Computed values

formula & space group & theory & volume per atom [A^3/atom] \\
\hline
Au$_{4}$Zn$_{5}$ & I4/mmm & r2SCAN & 16 \\
Pt$_{5}$RuTi$_{2}$ & Pbam & r2SCAN & 15 \\